Q: What does HISS give for RbLiCl2 (#129)?
A: The calculated maximum gap around the Fermi energy is 6.803 eV and the calculated ε(lowest unoccupied) − ε(highest occupied) is 6.803 eV.

Q: What does PBEsol give for the Co_Pd defect in Zr2Pd2InSb (#122) (1 in 8)?
A: The calculated maximum gap around the Fermi energy is 0.546 eV and the calculated ε(lowest unoccupied) − ε(highest occupied) is 0.000 eV.

Q: What does PBEsol give for the V_O^{0} defect (next to 4 Zn) in MgCd2Zn2O5 (#119) (50-atom cell)?
A: The calculated maximum gap around the Fermi energy is 0.760 eV and the calculated ε(lowest unoccupied) − ε(highest occupied) is 0.760 eV.

Task: estimate the HSE12s result for Y3Sc2In2N7 (R3m).
Answer: calculated maximum gap around the Fermi energy 1.988 eV and calculated ε(lowest unoccupied) − ε(highest occupied) 1.988 eV

Q: What does r²SCAN give for Co substituting for Rh in LiZrRhSn (F-43m) (1 in 8)?
A: The calculated maximum gap around the Fermi energy is 1.255 eV and the calculated ε(lowest unoccupied) − ε(highest occupied) is 1.255 eV.

Q: What does r²SCAN give for the Zn_Al defect in Ca3Al2P4 (#15) (1 in 8)?
A: The calculated maximum gap around the Fermi energy is 1.494 eV and the calculated ε(lowest unoccupied) − ε(highest occupied) is 0.000 eV.

Task: estimate the HISS result for Bi substituting for S (site 2 of 6) in Hg2Zn5S6Te (R3m) (1 in 18).
Answer: calculated maximum gap around the Fermi energy 0.386 eV and calculated ε(lowest unoccupied) − ε(highest occupied) 0.000 eV

Task: estimate the PBE0 result for FeGa3 (#136).
Answer: calculated maximum gap around the Fermi energy 1.603 eV and calculated ε(lowest unoccupied) − ε(highest occupied) 1.603 eV